Calculated properties

We ran r²SCAN on Ba2Mg3CdSb4 (C222) and found that its theoretical density is 5.073 g/cc, its mean NN distance is 3.054 angstrom, its length of lattice vector a is 6.447 angstrom, its lattice parameter b is 14.92 angstrom, its lattice parameter c is 6.447 angstrom and its average distance between Mg and its 8 nearest neighbours is 3.053 angstrom. When Al3InSb2P2 (P3m1) is calculated with r²SCAN, the theoretical density is 3.985 g/cc, the mean NN distance is 2.477 angstrom, the length of lattice vector a is 4.183 angstrom, the lattice parameter c is 13.79 angstrom and the average distance from the Sb site to its 4 nearest neighbors is 2.647 angstrom. We ran GGA-PBEsol on Zn5YSb (P4/mmm) and found that its theoretical density is 6.528 g/cc, its mean NN distance is 2.828 angstrom, its length of lattice vector a is 4.082 angstrom, its lattice parameter c is 8.206 angstrom and its d_avg (Zn site to first-shell neighbours) is 2.986 angstrom. When MoTa5Ti2 (I4/mmm) is calculated with GGA-PBEsol, the theoretical density is 13.44 g/cc, the mean NN distance is 2.802 angstrom, the length of lattice vector a is 6.486 angstrom, the lattice parameter c is 6.439 angstrom and the average distance from the Mo site to its 8 nearest neighbors is 2.802 angstrom. When BiSbNb2O8 (I-4) is calculated with r²SCAN, the theoretical density is 6.838 g/cc, the mean NN distance is 1.963 angstrom, the length of lattice vector a is 5.283 angstrom, the lattice parameter c is 11.22 angstrom, the average distance between Bi and its 8 nearest neighbours is 2.435 angstrom and the average distance between Sb and its 8 nearest neighbours is 2.401 angstrom. We ran HSE on Cd2HgZnTeSe2S (Pm) and found that its theoretical density is 5.995 g/cc, its mean NN distance is 2.560 angstrom, its length of lattice vector a is 6.070 angstrom, its lattice parameter b is 4.265 angstrom, its lattice parameter c is 8.649 angstrom and its interaxial angle β in the conventional cell is 90.19 deg. We ran GGA-PBEsol on InAuSSe (I212121) and found that its theoretical density is 6.961 g/cc, its mean NN distance is 2.490 angstrom, its length of lattice vector a is 5.848 angstrom, its lattice parameter b is 5.871 angstrom, its lattice parameter c is 11.75 angstrom and its average distance from the Au site to its 4 nearest neighbors is 2.533 angstrom. When Ag2HfI6 (R-3) is calculated with r2SCAN+D3(BJ), the theoretical density is 6.063 g/cc, the mean NN distance is 2.891 angstrom, the length of lattice vector a is 7.337 angstrom and the average distance from the Ag site to its 6 nearest neighbors is 3.038 angstrom. When CaLaAu2As2 (P-3m1) is calculated with r²SCAN, the theoretical density is 8.600 g/cc, the mean NN distance is 2.776 angstrom, the length of lattice vector a is 4.412 angstrom, the lattice parameter c is 8.279 angstrom and the average distance from the Au site to its 3 nearest neighbors is 2.556 angstrom. When Au2ScInSi2 (P-6m2) is calculated with r²SCAN, the theoretical density is 9.214 g/cc, the mean NN distance is 2.631 angstrom, the length of lattice vector a is 4.212 angstrom, the lattice parameter c is 7.153 angstrom and the average distance from the In site to its 14 nearest neighbors is 3.182 angstrom. We ran r²SCAN on ZnAgNi2 (P4/mmm) and found that its theoretical density is 9.552 g/cc, its mean NN distance is 2.495 angstrom, its length of lattice vector a is 2.838 angstrom, its lattice parameter c is 6.273 angstrom and its average distance from the Ni site to its 13 nearest neighbors is 2.656 angstrom. We ran r²SCAN on Zn3MgS3Se (R3m) and found that its theoretical density is 3.891 g/cc, its mean NN distance is 2.373 angstrom, its length of lattice vector a is 7.826 angstrom, its lattice parameter c is 9.548 angstrom and its average distance from the Mg site to its 4 nearest neighbors is 2.454 angstrom. We ran r²SCAN on Ca4BaO5 (C2/m) and found that its theoretical density is 4.103 g/cc, its mean NN distance is 2.362 angstrom, its length of lattice vector a is 11.62 angstrom, its lattice parameter b is 3.479 angstrom, its lattice parameter c is 8.680 angstrom and its interaxial angle β in the conventional cell is 119.4 deg. We ran r²SCAN on PbMg3Zn2Se6 (Cm) and found that its theoretical density is 4.919 g/cc, its mean NN distance is 2.533 angstrom, its length of lattice vector a is 14.76 angstrom, its lattice parameter b is 4.167 angstrom, its lattice parameter c is 10.83 angstrom and its interaxial angle β in the conventional cell is 116.3 deg. We ran GGA-PBEsol on ZnTiIrGa (F-43m) and found that its theoretical density is 11.01 g/cc, its mean NN distance is 2.639 angstrom, its length of lattice vector a is 6.094 angstrom and its average distance from the Zn site to its 8 nearest neighbors is 2.639 angstrom. We ran HSE on c-Zr3N4 (I-43d) (+0.5% biaxial strain in the (110) plane) and found that its theoretical density is 7.114 g/cc, its mean NN distance is 2.205 angstrom, its distance from nitrogen to the closest atom in its first coordination shell is 2.205 angstrom, its first-shell N bond distance (max.) is 2.654 angstrom and its out-of-plane strain normal to (110) is -0.338 %. In the lab, unstrained Zr3N4 (cubic (c-Zr3N4), I-43d) shows a density of 7.15 g/cm³. We ran r²SCAN on PdMn2Sc3 (P4/mmm) and found that its theoretical density is 5.189 g/cc, its mean NN distance is 2.883 angstrom, its length of lattice vector a is 3.363 angstrom, its lattice parameter c is 9.936 angstrom and its d_avg (Sc site to first-shell neighbours) is 3.076 angstrom. We ran r²SCAN on PbOsVLi (F-43m) and found that its theoretical density is 12.18 g/cc, its mean NN distance is 2.721 angstrom, its length of lattice vector a is 6.285 angstrom and its average distance from the Pb site to its 8 nearest neighbors is 2.721 angstrom. When ZrYTe (P4/nmm) is calculated with r²SCAN, the theoretical density is 6.803 g/cc, the mean NN distance is 3.045 angstrom, the length of lattice vector a is 4.221 angstrom, the lattice parameter c is 8.432 angstrom and the average distance from the Y site to its 5 nearest neighbors is 3.129 angstrom. We ran r²SCAN on TiAu3 (P4/mmm) and found that its theoretical density is 15.41 g/cc, its mean NN distance is 2.835 angstrom, its length of lattice vector a is 2.957 angstrom, its lattice parameter c is 7.867 angstrom and its average distance from the Ti site to its 12 nearest neighbors is 2.851 angstrom. When Ga3Sc4Si5 (Cm) is calculated with r²SCAN, the theoretical density is 4.226 g/cc, the mean NN distance is 2.620 angstrom, the length of lattice vector a is 7.781 angstrom, the lattice parameter b is 7.574 angstrom, the lattice parameter c is 7.308 angstrom and the interaxial angle β in the conventional cell is 105.0 deg. When BiYRa2O6 (C2/m) is calculated with GGA-PBEsol, the theoretical density is 8.717 g/cc, the mean NN distance is 2.288 angstrom, the length of lattice vector a is 10.58 angstrom, the lattice parameter b is 6.107 angstrom, the lattice parameter c is 6.112 angstrom and the interaxial angle β in the conventional cell is 125.3 deg. We ran r²SCAN on Zr2Ti (I4/mmm) and found that its theoretical density is 5.920 g/cc, its mean NN distance is 3.017 angstrom, its length of lattice vector a is 3.023 angstrom, its lattice parameter c is 14.14 angstrom and its average distance from the Ti site to its 12 nearest neighbors is 3.019 angstrom. We ran r²SCAN on WNbTa2O6 (R3) and found that its theoretical density is 10.83 g/cc, its mean NN distance is 2.101 angstrom, its length of lattice vector a is 4.828 angstrom, its lattice parameter c is 16.73 angstrom, its average distance between Nb and its 6 nearest neighbours is 2.143 angstrom and its average distance between Ta and its 6 nearest neighbours is 2.123 angstrom.